Task: estimate the HSEsol result for tetragonal Ga₂PBi (space group I4̄2d, no. 122).
Answer: calculated largest energy gap near the Fermi level 0.372 eV and calculated electronic gap between occupied and empty levels 0.372 eV

Q: What does optB88-vdW give for Y2Cu2Ga (space group Cmmm) (remark: doubtful: it includes the strain energy of another functional's geometry)?
A: The formation energy is -0.44 eV/atom.

Q: What does PBEsol give for orthorhombic Mn₂SiGe₃ (space group Amm2, no. 38) (remark: not the ground state)?
A: The cell volume per atom is 12.9 Å³/atom.

Task: estimate the HSE06 result for the tetragonal RuRh₂Pt (1 0 0) surface (space group I4̄m2, no. 119) (5.7 Å thick film).
Answer: DOS within ~0.2 eV of EF 1.027 states/eV per atom

Task: estimate the HSE06 result for tetragonal Mg₃La₄Ag (space group P4/mmm, no. 123).
Answer: DOS within ~0.4 eV of EF 0.830 states/eV per atom

Q: What does PBEsol give for a neutral germanium vacancy (V_Ge) in a sheet of Ge₆SnSe₈ (30-atom supercell)?
A: The CBM depth below vacuum is 4.81 eV.

Q: What does vdW-DF-C09 give for the monoclinic BaYCuSe₃ (0 1 0) surface (space group P2₁/m, no. 11) (8.2 Å thick film) (remark: doubtful: it includes the strain energy of another functional's geometry)?
A: The surface formation energy is 0.87 J/m^2.

Task: estimate the HISS result for triclinic SrCuO₄ (space group P1̄, no. 2).
Answer: calculated smallest direct gap 2.821 eV

Task: estimate the r²SCAN result for a tungsten-on-iridium substitution (W_Ir) in L12 TiIr₃ (space group Pm3̄m, no. 221) (1/24 substitution).
Answer: lattice parameter a 3.860 Å, ⟨dNN⟩ (dopant site, 12-fold coordination) 2.749 Å and volume change per atom 0.712 %

Q: What does r²SCAN give for tetragonal V₂Al₃ (space group P4/m, no. 83)?
A: The formation energy is -0.27 eV/atom.

Task: estimate the r2SCAN+D3(BJ)-ATM result for orthorhombic Cu₄ZnAl₃ (space group Pmma, no. 51).
Answer: DOS within ~0.4 eV of EF 0.185 states/eV per atom

Task: estimate the vdW-DF3-opt1 result for the monoclinic Ca₂BiF (0 0 1) surface (space group P2₁/c, no. 14) (13.8 Å thick film).
Answer: calculated smallest direct gap 0.942 eV

Q: What does PBEsol give for the tetragonal Pd₄Ag₃Ga (1 0 0) surface (space group I4/mmm, no. 139) (8.3 Å thick film)?
A: The surface formation energy is 1.40 J/m^2.

Q: What does PBEsol give for a slab model of the (110) surface of Ta₂S₃ (about 11 Å thick, with vanadium in place of the outermost tantalum)?
A: The CBM depth below vacuum is 3.51 eV.

Q: What does r2SCAN+D3(BJ) give for a 2D sheet of monoclinic UB₂O₆ (space group C2, no. 5) (thickness 1 layer)?
A: The CBM depth below vacuum is 5.36 eV.

Q: What does rVV10 give for As substituting for Se (site 1 of 5) in Pt4SSe5Te2 (space group P3m1) (1 in 15)?
A: The DOS within ~0.4 eV of EF is 0.327 states/eV per atom.

Q: What does PET-OMAD-S (machine-learned potential) give for cubic Cu₃CaYS₄ (space group P4̄3m, no. 215)?
A: The cell volume per atom is 21.5 Å³/atom.

Q: What does HSE06 give for an iron-on-zinc substitution (Fe_Zn) (next to 1 Se and 3 Te) in trigonal MgZn₃Se₂Te₂ (space group P3m1, no. 156) (1/12 substitution) (remark: doubtful)?
A: The calculated largest energy gap near the Fermi level is 1.599 eV.

Q: What does HSEsol give for a slab model of the (100) surface of SrPd₂InSn (~9 Å thick, indexed on the ordered crystal's axes, outermost Sn replaced by Si)?
A: The DOS within ~0.2 eV of EF is 0.451 states/eV per atom.

Q: What does HSE06 give for Hf substituting for Au in TiAu4 (space group I4/m) (4.17% Hf)?
A: The DOS within ~0.4 eV of EF is 0.412 states/eV per atom.

Task: estimate the r²SCAN result for tetragonal Mg₂ScZn (space group P4mm, no. 99).
Answer: DOS within ~0.2 eV of EF 0.721 states/eV per atom and Fermi velocity averaged over the Fermi surface 4.201 10⁵ m/s

Task: estimate the PBEsol result for a neutral magnesium-on-strontium antisite defect (Mg_Sr) in cubic Sr₃MgP (space group Pm3̄m, no. 221) (40-atom supercell).
Answer: DOS within ~0.4 eV of EF 0.886 states/eV per atom

Q: What does HSE06 give for the tetragonal CaFeNiSi₂ (1 0 0) surface (space group I4̄m2, no. 119) (9.7 Å thick film)?
A: The calculated energy gap is 0.00 eV.

Task: estimate the PBEsol result for orthorhombic RhPt₅ (space group Cmmm, no. 65).
Answer: ΘD (elastic) 281.8 K